Calculated properties

ScRh2Al in R-3m by r2SCAN -> density 7.77 g/cm^3, E_hull (compound itself excluded from the hull) 48 meV atom⁻¹, atomization energy per atom 5.74 eV/atom, density of states at the Fermi level 0.23 per eV per atom
LiGaSe2 in P4_12_12, no. 92 by r2SCAN+rVV10 -> net magnetization 0.00 μB/atom